DFT results

a complex of one Hf-site La dopant and one O vacancy at the (011)-oriented head-to-tail 90° domain wall of polar orthorhombic HfO2 (Pca21) (a twin that exchanges b and c, by the operation (a,c,b), charge +1, defect at (0, 0, 0) and (0.25, -0.25, -0.25) of the non-polar parent's cell, 3-fold O site, one defect per 74 Å² of wall, wall moving with oxygen staying in its cation tetrahedron) was studied in r²SCAN+rVV10 (remark: not checked against measurements), where its barrier for the same area of wall without the defect equals 0.069 eV.

Within HSE06 on r²SCAN+rVV10 geometries, a proton bound to O at the 180° domain wall on (100) in tetragonal PbTiO3 (film lattice parameters a and b pinned to SrTiO3, defect charge +1, on site (0, 0.5, 0.5) of the non-polar prototype cell, one defect in every 65 Å² of wall plane, wall held planar throughout its motion) (remark: not checked against measurements; may not be converged with the cell's length) is found to have a barrier for the same area of wall without the defect of 0.402 eV.

Within HSE06 on r²SCAN+rVV10 geometries, a vacancy of Ba paired with a vacancy of O at the 180° domain wall on (100) in tetragonal BaTiO3 (with a and b clamped to SrTiO3, charge 0, defect at (0, 0, 0) and (-0.5, -0.5, 0) of the non-polar parent's cell, one defect per 65 Å² of wall, wall moving held flat) (remark: not checked against measurements; may not be converged with the cell's length) is found to have a barrier for the same area of wall without the defect of 0.413 eV.

Within r²SCAN+rVV10, Y in place of Zr paired with a vacancy of O at the 180° domain wall on (010) in polar orthorhombic (Pca21) ZrO2 (with the tetragonal pattern reversed and the polar layers in register, which is locally Pbca, charge +1, defect at (0, 0, 0) and (0.25, -0.25, 0.25) of the non-polar parent's cell, 3-fold O site, one defect per 54 Å² of wall, wall moving with oxygen crossing the cation plane) (remark: not checked against measurements) is found to have a barrier for the same area of wall without the defect of 0.656 eV.

substitutional La_Hf defect at the (010) 180° domain wall of Pca2_1 Hf0.5Zr0.5O2 (with the tetragonal pattern reversed and the polar layers in register, which is locally Pbca, cations ordered in planes that alternate along c, at +1% biaxial strain across the polar axis, charge -1, defect at (0, 0, 0) of the non-polar parent's cell, one defect per 53 Å² of wall, wall moving with oxygen crossing the cation plane) was studied in PBEsol on r²SCAN+rVV10 geometries (remark: not checked against measurements), where its barrier for the same area of wall without the defect equals 0.762 eV.

a proton sitting on O at the 180° domain wall parallel to (010) in the polar orthorhombic Pca2₁ phase of HfO2 (same tetragonal distortion in both domains, no polar-layer offset, q = +1, defect at nonpolar parent coordinates (0.25, 0.25, 0.25), 4-coordinate O site, 53 Å² of DW per defect, DW motion without O leaving its cation tetrahedron) was studied in PBEsol on r²SCAN+rVV10 geometries (remark: not checked against measurements), where its barrier for the same area of wall without the defect equals 0.234 eV.

substitutional H_O defect at the (010) 180° domain wall of Pca2_1 Hf0.5Zr0.5O2 (wall: locally Pbca with tetragonal pattern reversed and polar layers in register, cation order: alternating planes along c, charge: +1, defect position: (0.25, 0.75, 0.25) in nonpolar parent cell, site: O (CN 3), wall area per defect: 53 Å², wall motion: O crosses cation plane) was studied in r²SCAN on r²SCAN+rVV10 geometries (remark: not checked against measurements), where its barrier for the same area of wall without the defect equals 0.774 eV.

Al in place of Hf at the head-to-tail 90° domain wall on (011) in polar orthorhombic (Pca21) Hf0.5Zr0.5O2 (a twin that exchanges b and c, by the operation (a,c,b), cations ordered in planes that alternate along a, charge -1, defect at (0, 0, 0) of the non-polar parent's cell, one defect per 75 Å² of wall, wall moving with oxygen staying in its cation tetrahedron) was studied in LDA on r²SCAN+rVV10 geometries (remark: not checked against measurements), where its barrier for the same area of wall without the defect equals 0.088 eV.